Simulation summary

Co4HfNbSi4 (space group Cmmm) by GGA-PBEsol -> volume 12.7 Å³/atom
LaGaIn2O6 (space group R-3) by GGA-PBEsol -> volume 14.3 Å³/atom